When a neutral vacant silicon site (site 9 of 11) in SnSi11 in Cm (in the silicon-rich limit, using a cell of 36 atoms) is calculated with PBE, the formation energy is 3.38 eV. We ran PBE+D3(BJ) on a neutral vacant sulfur site in zinc indium sulfide in I41/amd (28-atom cell, chemical potentials of the pure elements) (remark: doubtful: it includes the strain energy of another functional's geometry) and found that its formation energy is 2.70 eV. When a neutral vacant sulfur site (site 2 of 4) in Cd3Zn2S4Se in Cm (30-atom cell, chemical potentials of the pure elements) is calculated with PBE, the formation energy is 2.89 eV. When a neutral vacant selenium site (site 4 of 4) in ordered In0.25Ga0.75Se in P3m1 (32-atom cell, chemical potentials of the pure elements) is calculated with PBE+D3(BJ), the formation energy is 3.04 eV. When a neutral Rh vacancy in TiRh3 in Pm-3m (32-atom cell, Ti-rich) is calculated with PET-OMat-S (machine-learned potential), the formation energy is 1.49 eV. When a neutral vacant magnesium site in Sc2MgO4 in Fd-3m (28-atom cell, chemical potentials of the pure elements) is calculated with PBE (remark: doubtful: it includes the strain energy of another functional's geometry), the formation energy is 8.93 eV. We ran PBEsol on a neutral O vacancy (next to 1 Ge and 2 Sn) in SnGeO4 in Cmmm (24-atom cell, from the pure elements) and found that its formation energy is 3.88 eV. When a neutral Sn vacancy (next to 3 Ge and 1 Si) in Sn2SiGe7 in Cm (30-atom cell, from the pure elements) is calculated with revTPSS (remark: doubtful: it includes the strain energy of another functional's geometry), the formation energy is 2.28 eV. When a neutral vacant germanium site in HfTiGe2O8 in Immm (36-atom cell, chemical potentials of the pure elements) is calculated with MACE-MPA-0 (machine-learned potential), the formation energy is 10.03 eV. When a neutral gallium interstitial in ordered In0.25Ga0.75N in P63mc (48-atom cell, chemical potentials of the pure elements) is calculated with PET-OMat-S (machine-learned potential), the formation energy is 5.61 eV. We ran r2SCAN+D3(BJ) on a neutral oxygen interstitial in ordered Ga1.5Al0.5O3 in Cm (30-atom cell, chemical potentials of the pure elements) (remark: doubtful: it includes the strain energy of another functional's geometry) and found that its formation energy is 2.12 eV. When neutral copper at an interstitial site in beta-silver telluride in P21/c (in the tellurium-rich limit, using a cell of 24 atoms) is calculated with r2SCAN+SOC (remark: doubtful: it includes the strain energy of another functional's geometry), the formation energy is 1.03 eV. We ran PBE on neutral copper at an interstitial site in rock-salt sodium chloride in Fm-3m (in the sodium-rich limit, using a cell of 32 atoms) and found that its formation energy is 4.02 eV. When a neutral vacant nitrogen site (next to 2 Al and 4 Sc) in ordered Sc0.8Al0.2N in C2/m (30-atom cell, chemical potentials of the pure elements) is calculated with r2SCAN, the formation energy is 3.79 eV. We ran LDA on a neutral vacant arsenic site (next to 1 Al and 3 Ga) in GaAl2As2Sb in P3m1 (24-atom cell, chemical potentials of the pure elements) (remark: doubtful) and found that its formation energy is 2.72 eV. When a neutral vacant silicon site (site 1 of 4) in ordered Sn0.2Si0.8C in P3m1 (30-atom cell, chemical potentials of the pure elements) is calculated with PBEsol, the formation energy is 7.34 eV. We ran PBEsol on a neutral Zn interstitial in zinc-blende ZnSe in F-43m (32-atom cell, Se-rich) and found that its formation energy is 4.11 eV. When a neutral vacant oxygen site (next to 1 O, 2 Si and 1 Sn) in ordered Sn0.25Si0.75O2 in Cmmm (24-atom cell, chemical potentials of the pure elements) is calculated with PBEsol, the formation energy is 3.90 eV. We ran LDA on a neutral vacant aluminum site (site 2 of 2) in GaAl2 in C2/c (in the gallium-rich limit, using a cell of 36 atoms) (remark: doubtful: it includes the strain energy of another functional's geometry) and found that its formation energy is 0.41 eV. When a neutral vacant niobium site (6-fold site) in Nb3Ga2 in P4/mbm (in the gallium-rich limit, using a cell of 30 atoms) is calculated with MACE-MPA-0 (machine-learned potential), the formation energy is 1.81 eV. When a neutral C interstitial in WTi3C4 in R-3m (32-atom cell, from the pure elements) is calculated with PET-OMat-S (machine-learned potential), the formation energy is 4.66 eV. We ran rVV10 on a neutral selenium-on-molybdenum antisite defect in TiMoS2Se2 in P3m1 (24-atom cell, chemical potentials of the pure elements) and found that its formation energy is 4.79 eV. We ran LAK on a neutral vacant tungsten site (site 1 of 2) in W2MoCrN4 in P3m1 (32-atom cell, chemical potentials of the pure elements) (remark: doubtful: it includes the strain energy of another functional's geometry) and found that its formation energy is -2.24 eV. When a neutral silicon-on-tin antisite defect (site 2 of 3) in ordered Si0.5Ge0.25Sn0.25 in Cm (36-atom cell, chemical potentials of the pure elements) is calculated with LDA, the formation energy is -0.17 eV. When a neutral vacant phosphorus site in AlPS2Se2 in P-4 (24-atom cell, chemical potentials of the pure elements) is calculated with r2SCAN+rVV10 (remark: doubtful: it includes the strain energy of another functional's geometry), the formation energy is 4.51 eV. When neutral lithium at an interstitial site in GaAl2As3 in Imm2 (30-atom cell, chemical potentials of the pure elements) is calculated with PBEsol, the formation energy is 0.29 eV. When a neutral scandium-on-magnesium antisite defect in MgScGaO4 in R3m (28-atom cell, chemical potentials of the pure elements) is calculated with PBEsol, the formation energy is -0.41 eV. We ran LDA on a neutral vacant silicon site (site 8 of 8) in GeSi2 in P3m1 (in the germanium-rich limit, using a cell of 36 atoms) and found that its formation energy is 3.28 eV. When a neutral S vacancy in CuS2 in Pa-3 (24-atom cell, S-rich) is calculated with SevenNet-l3i5 (machine-learned potential), the formation energy is 0.72 eV. We ran PBEsol on a neutral La vacancy in LaAlO3 in Imma (40-atom cell, from the pure elements) and found that its formation energy is 12.47 eV. We ran r2SCAN on a neutral arsenic-on-antimony antisite defect in In2AlAs2Sb in P3m1 (24-atom cell, chemical potentials of the pure elements) (remark: doubtful: it includes the strain energy of another functional's geometry) and found that its formation energy is -0.64 eV. We ran rev-vdW-DF2 on a neutral vacant oxygen site (2-fold site) in MgPb3O4 in P4mm (32-atom cell, chemical potentials of the pure elements) and found that its formation energy is 4.76 eV.